Computed values

gaseous SiH3(OCH2CF3), name: (2,2,2-trifluoroethoxy)silane by ωB97M-V//ωB97X-D3(BJ) (remark: the ion is at best metastable) → Si 3p component of the MO hosting the attached electron after geometry relaxation of the anion 57 %, H 1s component of the MO hosting the attached electron after geometry relaxation of the anion 12 %, Si 3s component of the MO hosting the attached electron after geometry relaxation of the anion 12 %, O 2p component of the MO hosting the attached electron after geometry relaxation of the anion 9 %, fraction of the relaxed anion's excess-electron orbital outside the occupied free-atom shells 7 %, r_rms of the extra electron's orbital in the relaxed anion 2.0 Å
gaseous Zn(SiMe3)2, name: bis(trimethylsilyl)zinc by ωB97M-V//ωB97X-D3(BJ) → Si 3p component of the MO hosting the attached electron after geometry relaxation of the anion 22 %, Zn 4s component of the MO hosting the attached electron after geometry relaxation of the anion 21 %, Si 3s component of the MO hosting the attached electron after geometry relaxation of the anion 7 %, C 2p component of the MO hosting the attached electron after geometry relaxation of the anion 4 %, fraction of the relaxed anion's excess-electron orbital outside the occupied free-atom shells 41 %, r_rms of the extra electron's orbital in the relaxed anion 2.6 Å
gaseous Si(CF3), name: (trifluoromethyl)silicon by ωB97M-V//ωB97X-D3(BJ) → Si 3p component of the MO hosting the attached electron after geometry relaxation of the anion 94 %, r_rms of the extra electron's orbital in the relaxed anion 1.9 Å
gaseous SiCpMe2, name: (cyclopentadienyl)dimethylsilicon by ωB97M-V//ωB97X-D3(BJ) → Si 3p component of the MO hosting the attached electron after geometry relaxation of the anion 58 %, Si 3s component of the MO hosting the attached electron after geometry relaxation of the anion 20 %, C 2p component of the MO hosting the attached electron after geometry relaxation of the anion 12 %, H 1s component of the MO hosting the attached electron after geometry relaxation of the anion 6 %, r_rms of the extra electron's orbital in the relaxed anion 2.0 Å
gaseous SiBr(OMe), name: bromo(methoxo)silicon by ωB97M-V//ωB97X-D3(BJ) → Si 3p component of the MO hosting the attached electron after geometry relaxation of the anion 86 %, Br 4p component of the MO hosting the attached electron after geometry relaxation of the anion 6 %, r_rms of the extra electron's orbital in the relaxed anion 2.1 Å
gaseous Si(NEtMe)(OMe)2, name: (ethylmethylamido)dimethoxosilicon by ωB97M-V//ωB97X-D3(BJ) → Si 3p component of the MO hosting the attached electron after geometry relaxation of the anion 42 %, Si 3s component of the MO hosting the attached electron after geometry relaxation of the anion 27 %, O 2p component of the MO hosting the attached electron after geometry relaxation of the anion 17 %, C 2p component of the MO hosting the attached electron after geometry relaxation of the anion 4 %, r_rms of the extra electron's orbital in the relaxed anion 1.8 Å
gaseous Si(vinyl)2, name: divinylsilicon by ωB97M-V//ωB97X-D3(BJ) → Si 3p component of the MO hosting the attached electron after geometry relaxation of the anion 61 %, C 2p component of the MO hosting the attached electron after geometry relaxation of the anion 38 %, r_rms of the extra electron's orbital in the relaxed anion 2.4 Å
gaseous SiH2Cl, name: chlorosilyl radical by ωB97M-V//ωB97X-D3(BJ) → Si 3p component of the MO hosting the attached electron after geometry relaxation of the anion 58 %, Si 3s component of the MO hosting the attached electron after geometry relaxation of the anion 21 %, Cl 3p component of the MO hosting the attached electron after geometry relaxation of the anion 10 %, H 1s component of the MO hosting the attached electron after geometry relaxation of the anion 8 %, r_rms of the extra electron's orbital in the relaxed anion 1.8 Å
gaseous SiMe2, name: dimethylsilicon by ωB97M-V//ωB97X-D3(BJ) → Si 3p component of the MO hosting the attached electron after geometry relaxation of the anion 91 %, H 1s component of the MO hosting the attached electron after geometry relaxation of the anion 6 %, r_rms of the extra electron's orbital in the relaxed anion 2.1 Å
gaseous SiCl(SH), name: chloro(sulfanyl)silicon by ωB97M-V//ωB97X-D3(BJ) → Si 3p component of the MO hosting the attached electron after geometry relaxation of the anion 84 %, Cl 3p component of the MO hosting the attached electron after geometry relaxation of the anion 7 %, r_rms of the extra electron's orbital in the relaxed anion 2.0 Å
gaseous SiH2(NCO), name: dihydrido(isocyanato)silicon by ωB97M-V//ωB97X-D3(BJ) → Si 3p component of the MO hosting the attached electron after geometry relaxation of the anion 62 %, Si 3s component of the MO hosting the attached electron after geometry relaxation of the anion 20 %, H 1s component of the MO hosting the attached electron after geometry relaxation of the anion 8 %, r_rms of the extra electron's orbital in the relaxed anion 1.9 Å
gaseous SiH2Ph, name: dihydrido(phenyl)silicon by ωB97M-V//ωB97X-D3(BJ) → Si 3p component of the MO hosting the attached electron after geometry relaxation of the anion 66 %, Si 3s component of the MO hosting the attached electron after geometry relaxation of the anion 17 %, C 2p component of the MO hosting the attached electron after geometry relaxation of the anion 11 %, H 1s component of the MO hosting the attached electron after geometry relaxation of the anion 5 %, r_rms of the extra electron's orbital in the relaxed anion 2.0 Å
gaseous SiEt2Cl, name: chlorodiethylsilicon by ωB97M-V//ωB97X-D3(BJ) → Si 3p component of the MO hosting the attached electron after geometry relaxation of the anion 52 %, Si 3s component of the MO hosting the attached electron after geometry relaxation of the anion 21 %, C 2p component of the MO hosting the attached electron after geometry relaxation of the anion 8 %, Cl 3p component of the MO hosting the attached electron after geometry relaxation of the anion 7 %, H 1s component of the MO hosting the attached electron after geometry relaxation of the anion 6 %, r_rms of the extra electron's orbital in the relaxed anion 1.9 Å
gaseous SiCl(OMe)3, name: chlorotrimethoxysilane by ωB97M-V//ωB97X-D3(BJ) (remark: the ion is at best metastable) → Si 3p component of the MO hosting the attached electron after geometry relaxation of the anion 31 %, Si 3s component of the MO hosting the attached electron after geometry relaxation of the anion 26 %, Cl 3p component of the MO hosting the attached electron after geometry relaxation of the anion 18 %, O 2p component of the MO hosting the attached electron after geometry relaxation of the anion 10 %, C 2p component of the MO hosting the attached electron after geometry relaxation of the anion 5 %, fraction of the relaxed anion's excess-electron orbital outside the occupied free-atom shells 5 %
gaseous SiF2(NHMe), name: difluoro(methylamido)silicon by ωB97M-V//ωB97X-D3(BJ) → Si 3p component of the MO hosting the attached electron after geometry relaxation of the anion 39 %, Si 3s component of the MO hosting the attached electron after geometry relaxation of the anion 34 %, F 2p component of the MO hosting the attached electron after geometry relaxation of the anion 11 %, N 2p component of the MO hosting the attached electron after geometry relaxation of the anion 5 %, fraction of the relaxed anion's excess-electron orbital outside the occupied free-atom shells 4 %, r_rms of the extra electron's orbital in the relaxed anion 1.7 Å
gaseous SiH2(nBu), name: butyldihydridosilicon by ωB97M-V//ωB97X-D3(BJ) → Si 3p component of the MO hosting the attached electron after geometry relaxation of the anion 71 %, Si 3s component of the MO hosting the attached electron after geometry relaxation of the anion 17 %, H 1s component of the MO hosting the attached electron after geometry relaxation of the anion 5 %, C 2p component of the MO hosting the attached electron after geometry relaxation of the anion 4 %, r_rms of the extra electron's orbital in the relaxed anion 1.9 Å